First-principles data

Q: What does DFT (r2SCAN) give for tetragonal Pt4SeS3 [P-4m2, no. 115]?
A: The rms displacement along one axis (S, 0 K) is 4.2 pm, the rms displacement along one axis (S, 300 K) is 7.4 pm, the rms displacement along one axis (Se, 0 K) is 3.4 pm, the rms displacement along one axis (Se, 300 K) is 7.3 pm, the rms displacement along one axis (Pt, 0 K) is 3.0 pm and the rms displacement along one axis (Pt, 300 K) is 7.6 pm.

Task: estimate the DFT (r2SCAN) result for tetragonal CdBeGe2As4 [I-4, no. 82].
Answer: rms displacement along one axis (Cd, 0 K) 4.3 pm and rms displacement along one axis (Cd, 300 K) 10.8 pm

Task: estimate the DFT (r2SCAN) result for rhombohedral InBiSe3 [R3m, no. 160].
Answer: rms displacement along one axis (Se, 0 K) 4.6 pm, rms displacement along one axis (Se, 300 K) 12.3 pm, rms displacement along one axis (In, 0 K) 4.5 pm, rms displacement along one axis (In, 300 K) 13.6 pm, rms displacement along one axis (Bi, 0 K) 3.7 pm and rms displacement along one axis (Bi, 300 K) 12.4 pm

Q: What does DFT (r2SCAN) give for zinc-blende CdTe [F-43m]?
A: The rms displacement along one axis (Cd, 0 K) is 5.0 pm, the rms displacement along one axis (Cd, 300 K) is 17.0 pm, the rms displacement along one axis (Te, 0 K) is 4.4 pm and the rms displacement along one axis (Te, 300 K) is 14.9 pm.

Task: estimate the DFT (r2SCAN) result for Ga3AlO6 [R-3].
Answer: rms displacement along one axis (O, 0 K) 4.9 pm, rms displacement along one axis (O, 300 K) 6.2 pm, rms displacement along one axis (Al, 0 K) 4.2 pm, rms displacement along one axis (Al, 300 K) 5.8 pm, rms displacement along one axis (Ga, 0 K) 3.5 pm and rms displacement along one axis (Ga, 300 K) 5.7 pm

Q: What does DFT (r2SCAN) give for otavite (CdCO3) [R-3c, no. 167]?
A: The rms displacement along one axis (C, 0 K) is 5.2 pm, the rms displacement along one axis (C, 300 K) is 9.0 pm, the rms displacement along one axis (O, 0 K) is 6.3 pm, the rms displacement along one axis (O, 300 K) is 11.1 pm, the rms displacement along one axis (Cd, 0 K) is 3.9 pm and the rms displacement along one axis (Cd, 300 K) is 9.1 pm.

Task: estimate the DFT (r2SCAN) result for hexagonal Li2O2 [P63/mmc].
Answer: rms displacement along one axis (Li, 0 K) 8.0 pm, rms displacement along one axis (Li, 300 K) 10.4 pm, rms displacement along one axis (O, 0 K) 5.8 pm and rms displacement along one axis (O, 300 K) 8.4 pm

Q: What does DFT (r2SCAN) give for tetragonal CdHg2MgSe4 [I-42m, no. 121]?
A: The rms displacement along one axis (Mg, 0 K) is 6.2 pm, the rms displacement along one axis (Mg, 300 K) is 13.7 pm, the rms displacement along one axis (Se, 0 K) is 4.7 pm, the rms displacement along one axis (Se, 300 K) is 13.7 pm, the rms displacement along one axis (Cd, 0 K) is 4.9 pm and the rms displacement along one axis (Cd, 300 K) is 15.5 pm.

Q: What does DFT (r2SCAN) give for orthorhombic Ag2GeS3 [Cmc2_1, no. 36]?
A: The rms displacement along one axis (S, 0 K) is 5.6 pm, the rms displacement along one axis (S, 300 K) is 14.1 pm, the rms displacement along one axis (Ge, 0 K) is 4.3 pm, the rms displacement along one axis (Ge, 300 K) is 10.8 pm, the rms displacement along one axis (Ag, 0 K) is 6.0 pm and the rms displacement along one axis (Ag, 300 K) is 20.8 pm.

Q: What does DFT (r2SCAN) give for hexagonal Mo3WSe8 [P-6m2, no. 187]?
A: The rms displacement along one axis (Se, 0 K) is 3.7 pm, the rms displacement along one axis (Se, 300 K) is 7.5 pm, the rms displacement along one axis (Mo, 0 K) is 3.2 pm, the rms displacement along one axis (Mo, 300 K) is 6.8 pm, the rms displacement along one axis (W, 0 K) is 2.7 pm and the rms displacement along one axis (W, 300 K) is 6.6 pm.

Task: estimate the DFT (r2SCAN) result for tetragonal Ga2Te5 [I4/m, no. 87].
Answer: rms displacement along one axis (Ga, 0 K) 4.6 pm, rms displacement along one axis (Ga, 300 K) 11.4 pm, rms displacement along one axis (Te, 0 K) 4.1 pm and rms displacement along one axis (Te, 300 K) 11.3 pm

Q: What does DFT (r2SCAN) give for hexagonal Al4SiC4?
A: The rms displacement along one axis (C, 0 K) is 5.0 pm, the rms displacement along one axis (C, 300 K) is 6.1 pm, the rms displacement along one axis (Al, 0 K) is 4.5 pm, the rms displacement along one axis (Al, 300 K) is 6.3 pm, the rms displacement along one axis (Si, 0 K) is 4.1 pm and the rms displacement along one axis (Si, 300 K) is 5.5 pm.

Task: estimate the DFT (r2SCAN) result for WMoSe4 [P-6m2].
Answer: rms displacement along one axis (Se, 0 K) 3.6 pm, rms displacement along one axis (Se, 300 K) 7.5 pm, rms displacement along one axis (Mo, 0 K) 3.2 pm, rms displacement along one axis (Mo, 300 K) 6.8 pm, rms displacement along one axis (W, 0 K) 2.8 pm and rms displacement along one axis (W, 300 K) 6.6 pm

Q: What does DFT (r2SCAN) give for CuMg2GaSe4 [I-42m]?
A: The rms displacement along one axis (Mg, 0 K) is 6.0 pm, the rms displacement along one axis (Mg, 300 K) is 11.7 pm, the rms displacement along one axis (Cu, 0 K) is 5.6 pm, the rms displacement along one axis (Cu, 300 K) is 14.1 pm, the rms displacement along one axis (Ga, 0 K) is 4.4 pm and the rms displacement along one axis (Ga, 300 K) is 10.4 pm.

Task: estimate the DFT (r2SCAN) result for NaHg2O2I [P6222].
Answer: rms displacement along one axis (Hg, 0 K) 3.9 pm and rms displacement along one axis (Hg, 300 K) 13.2 pm

Task: estimate the DFT (r2SCAN) result for AgCd2GaS4 [Pmn21].
Answer: rms displacement along one axis (S, 0 K) 5.3 pm, rms displacement along one axis (S, 300 K) 11.4 pm, rms displacement along one axis (Ga, 0 K) 4.4 pm, rms displacement along one axis (Ga, 300 K) 10.4 pm, rms displacement along one axis (Ag, 0 K) 5.5 pm and rms displacement along one axis (Ag, 300 K) 17.1 pm